Calculated properties

| Formula | Case | Functional | Remark | Result |
|---|---|---|---|---|
| monoclinic (P21/c) ZrO2 with Sc on 6.25% of the cation sites, compensating vacancies on 1.56% of the O sites and uncompensated vacancies on 3.12% of the O sites | stress-free, one quasi-random Zr30Sc2O61 cell | HSE06 on r2SCAN+rVV10 geometries | not checked against measurements | E − E_Pca2_1 -54.0 meV per formula unit |
| the aqueous cleavage of the Si-O bond of Si(OH)2F-OSiH3 (a cluster model of SiO2) by OH⁻ | 4 further explicit waters, etchant at 1 mol/L, associative path | DLPNO-CCSD(T)/CBS//B3LYP-D4 plus ωB97M-V/SMD solvation | this method missed its lab check | Gibbs free energy of the reactant complex relative to the separated reactants at 25 °C -32.2 kJ/mol; relative Gibbs free energy of TS1 (Si-O bond forming and 2 H transfers, 25 °C, separated reactants set to zero) 33.6 kJ/mol; relative Gibbs energy of the intermediate adduct (25 °C, separated reactants taken as zero) -22.6 kJ/mol; relative free energy of TS2 at 25 °C (Si-O cleavage, separated reactants taken as zero) 14.2 kJ/mol; product-complex free energy at 25 °C, referenced to the free reactants -20.3 kJ/mol |
| Si–Si bond of the Si cluster SiH₂(OH)–SiH₃ oxidized by aqueous H₂O₂ in the presence of F⁻ | extra explicit H2O: 3, etchant: 1 M and preassociated, oxidation: multistep | ωB97M-V/SMD//B3LYP-D4 | this method missed its lab check | Gibbs free energy of the reactant complex relative to the separated reactants at 25 °C 11.9 kJ/mol; Gibbs free energy of the first intermediate (adduct) relative to the separated reactants at 25 °C 40.2 kJ/mol; relative Gibbs energy of TS2 (2 H transfers, 25 °C, separated reactants = 0) 49.6 kJ/mol; ΔG(separated reactants → adduct Int2) at 25 °C 36.4 kJ/mol; ΔG of TS3 relative to separated reactants (Si–O formation, Si–Si and O–O scission, H transfer, 25 °C) 62.0 kJ/mol; product-complex free energy at 25 °C, referenced to the free reactants -523.0 kJ/mol |
| a-InGaZnO₄ surface at a coverage of 6.9 OH/nm² | band of the bend of OH bonded to Ga (the higher in wavenumber of 2 such; one mode per cell) at the reacting site before the step O-ZrCl3* + H2O → O-ZrCl2(OH)* + HCl (earlier: ZrCl4 binds at O-H and loses Cl as HCl), cell covering 1.2 square nanometres | DFT (PBEsol) | such values missed their lab check in r2SCAN+rVV10; one small patch, and a learned potential made the glass; other bonds also changed, which the equation doesn't show | ω_harm 1041 cm⁻¹ |
| antiferrodistortive strontium titanium oxide | osmium-on-titanium substitution (Os_Ti), N↑ − N↓ equivalent to 2 μB at q = +2 and 3 μB at q = +1 | HSE06 hybrid DFT | depends on the cell's size; may include a distortion of the host itself; such values missed their lab check | photoluminescence linewidth at 0 K for recombination of a conduction-band electron with the defect in charge state +2 0.56 eV |
| O vacancy near the amorphous-Al₂O₃/bixbyite-In₂O₃(001) interface | 0.1 Å into the bixbyite In2O3 from interface 2, at a site bonded to 1 Al + 2 In | r2SCAN meta-GGA | one site in one model; one charge is only metastable; the same calculation in HSE06 missed its lab check | ε(+2/+1) − E_VBM of bixbyite In₂O₃ 2.20 eV; ε(+2/0) − E_VBM of bixbyite In₂O₃ 2.07 eV; ε(+1/0) − E_VBM of bixbyite In₂O₃ 1.94 eV |
| a-HfO₂ with OH coverage of 6.7 nm⁻² | surface O atom (bonded to 2 H and Hf; donating an H bond to Cl, donating an H bond to O; 0.1 Å below the adsorbate-free surface's top heavy atom) beside intact adsorbed SiCl2, adsorbed at a surface density of 0.84 × 10¹⁴ per cm² | r2SCAN+rVV10 | one small patch, and a learned potential made the glass; a bond of the surface opens | d_min(O–H) 0.97 Å; longest O–H bond 1.01 Å; O–Hf bond length 2.23 Å; r(H···O) as hydrogen-bond donor 1.62 Å; r(H···Cl) as hydrogen-bond donor 2.31 Å |
| gallium zinc oxide (amorphous, 2 Ga per 1 Zn) | Zn atom (bonded to 4 O; 3.26 Å from the defect) at an O vacancy (charge +2; the missing O was bonded to 3 Ga; nearest metals Ga at 2.7 Å, Ga at 2.7 Å, Ga at 3.3 Å, Zn at 3.3 Å and Ga at 3.3 Å) | HSE06 on r2SCAN geometries | such values missed their lab check; a learned potential made the glass | ⁶⁷Zn NMR quadrupolar coupling parameter C_Q 39.8 MHz |
| (100)-oriented silicon (2×1 surface, 1 NH₂ + 1 H on each dimer, all NH₂ on one side of the dimer row) | etch step (*Si)2(*SiH)Si(NH2) + HCl(g) → (*Si)2SiCl(NH2) + *SiH2 (HCl breaking the Si-Si dimer bond), computational cell spanning 1.18 nm² in the surface plane | transition-state theory on rev-vdW-DF2//r2SCAN+rVV10 | r2SCAN+rVV10 missed its lab check on barriers; a higher saddle may lie on the way | log10 of the elementary-step rate per free surface site in s⁻¹ from the gas at p = 1 Torr and T = 250 °C -1.4; log10 of the elementary-step rate per free surface site in s⁻¹ from the gas at p = 1 Torr and T = 600 °C 0.5 |
| indium gallium oxide (amorphous, 1 In per 1 Ga) | O atom (bonded to 2 In and 1 Ga; 3.02 Å from the defect) at an O vacancy holding one H (charge -1; as H on metal; the missing O was bonded to 3 In and 1 Ga; nearest metals Ga at 1.5 Å, In at 2.4 Å, In at 2.4 Å, In at 2.5 Å and Ga at 3.6 Å) | r2SCAN meta-GGA | not checked against measurements; a learned potential made the glass; it may ionize in a larger cell; metals trap two of the electrons, and in HSE06 such forms are almost never as stable as charge +1; without the cell's charged background, about 0.2 eV higher per unit of positive charge; with the core hole its sign may differ | O 1s BE shift (initial state only) vs. mean O BE of the defect-free film -0.21 eV; ΔE_B(O 1s, initial state) with respect to the same site in the defect-free cell 0.02 eV |
| one cesium atom on an unsupported 1H-WSe₂ monolayer with two neighbouring selenium vacancies on the upper side | - | rev-vdW-DF2 on r2SCAN+rVV10 geometries | not checked against measurements | crossing barrier from the upper face to the lower face, with the landed adatom as initial state 9.75 eV; crossing barrier from the lower face to the upper face, with the landed adatom as initial state 9.28 eV |
| the reaction CH3OH* → CH3O* + H* on Rh(111) precovered with 1.3 hfac per nm² | 1.57 nm² cell, hfac: hexafluoroacetylacetonate | rev-vdW-DF2 | not checked against measurements | surface reaction energy ΔE, each adsorbate in its own cell 0.15 eV |
| amorphous In-Ga oxide (In:Ga = 3:1) | In atom (bonded to 6 O at 2.01 to 2.37 Å), defect-free, quenched sample 6 | r2SCAN with semicore states | such values missed their lab check, which had only other elements; a learned potential made the glass | ¹¹⁵In NMR quadrupolar coupling parameter C_Q -253 MHz |
| amorphous SiO2 with 4.1 F per nm² | C atom (bonded to 3 H and N; one of 6 alike) of intact adsorbed HfCp(NMe2)3, coverage 0.69 per nm² | r2SCAN+rVV10 | one small patch, and a learned potential made the glass; the surface is metastable, as it has a lower form | d_min(C–H) 1.09 Å; longest C–H bond 1.10 Å; C–N bond length 1.44 Å; vertical distance above the highest heavy atom of the adsorbate-free surface 2.1 Å |
| Ir interstitial in a-WO₃ | defect charge +2, energetically preferred site of each cell, arithmetic mean over cells | r2SCAN meta-GGA | a learned potential made the glass; charge or spin leaves the guest in some cells | atoms-in-molecules (AIM) charge on Ir 1.50 e; total magnetic moment 1 Bohr magnetons |
| α-Al₂O₃(0001) (hydroxylated, bridging OH: 15.3 nm⁻²) | band of the symmetric Si-C stretch of CH3 bonded to Si (one mode per cell) at the reacting site before the step O-SiMe3* + ZnEt2 → O-ZnEt* + SiMe3Et (earlier: SiMe3(NMe2) binds at O-H and loses NMe2 as HNMe2), cell covering 1.4 square nanometres | DFT (PBEsol) | such values missed their lab check in r2SCAN+rVV10 | ω_harm 620 cm⁻¹ |